Compound & Space group & Case & experiment & Functional & Remark & Workfunction [eV] \\
\hline
WMoSi4 & - & (010) film, about 8 Å thick ({001} on the underlying tetragonal axes), with Al for the outermost Si & - & DFT (PBEsol) & - & 3.34 \\
GeLaNi$_2$Si(110) surface & I4mm & slab thickness = 6.2 Å & - & DFT (r2SCAN) & - & 3.76 \\
beta-tin silicon(001) surface & I4$_1$/amd & slab thickness = 22.4 Å & Si (Fd-3m): work function 4.8 eV (single crystal, (001) face, clean 2x1 reconstructed surface, doping below 1e18 cm-3, photoemission yield spectroscopy) & revPBE & - & 4.21 \\
Ge$_2$Si$_4$W$_3$(001) surface & C2/m & slab thickness = 13.7 Å & - & DFT (r2SCAN) & - & 4.27 \\
Ti & P6/mmm & (11-20) surface, 4.6 Å film & Ti (P63/mmc): work function 4.14 eV (contact potential) & DFT (r2SCAN) & - & 3.81 \\
SnSb (tin antimonide) & I$\bar{4}$m2 & (100) facet, slab thickness = 12.1 Å & - & DFT (PBE) & - & 4.17 \\
Sn2Ge2H & - & sheet, with Br for the outermost H & - & PBE+D3(BJ) & - & 5.45 \\
anatase-type stannic oxide(001) surface & - & slab thickness = 20.8 Å & SnO2 (rutile, P42/mnm): work function 4.9 eV (nominal, varies with doping and surface) & DFT (PBE) & - & 6.37 \\
HfS$_2$Se$_2$Sn & - & 2D sheet & - & WC & doubtful & 6.06 \\
SnSi2CGe2 & I-4m2 & (100) surface, 5.5 Å film & - & DFT (PBE) & - & 4.82 \\
Hf6CN5 & C2/m & (100) surface, 13.5 Å film & - & AM05 & - & 1.97 \\
Nb2As3P & - & (010) film, about 8 Å thick (on the ordered crystal's own axes), with Bi for the outermost As & - & DFT (PBEsol) & - & 4.24 \\
hcp metallic rhodium(0001) surface & - & slab thickness = 8.8 Å & Rh (Fm-3m): work function 4.6 eV (photoelectric) & DFT (LDA) & - & 5.65 \\
Ni$_2$Sc$_2$Sn(100) surface & P4/mbm & slab thickness = 3.5 Å & - & DFT (PBEsol) & - & 3.29 \\
ordered Ta$_{0.5}$Nb$_{0.5}$N(11$\bar{2}$0) surface & P$\bar{6}$m2 & slab thickness = 8.9 Å & - & DFT (PBEsol) & - & 4.05 \\
C$_3$MoSi$_2$(010) surface & Imm2 & slab thickness = 19.2 Å & - & DFT (PBE) & - & 5.14 \\
NbSSe & - & Bi$_\text{Nb}$ defect in a sheet, Bi doping level: 25% & - & DFT (r2SCAN) & doubtful & 5.82 \\
CoPtSi$_2$(100) surface & Pmn2$_1$ & slab thickness = 10.3 Å & - & PW91 & - & 4.65 \\
η-MgZn2 & P63/mmc & (10-10) surface, 4.5 Å film & - & DFT (r2SCAN) & doubtful & 3.80 \\
Au (gold) & - & (111)-oriented slab, thickness ~12 Å, Ni replacing the outermost Au atoms & - & BLYP & - & 4.33 \\
rock salt indium(III) nitride(001) surface & Fm$\bar{3}$m & slab thickness = 14.1 Å & - & DFT (PBE) & - & 4.27 \\
SeTeV & P$\bar{3}$m1 & 2D sheet, 2-layer-thick film & - & DFT (LDA) & - & 5.13 \\
Mg4PdZn & C2/m & (100) surface, 20.1 Å film & - & DFT (PBE) & - & 3.21 \\
Ni$_2$Pt(001) surface & Immm & slab thickness = 3.9 Å & - & DFT (PBE) & - & 3.79 \\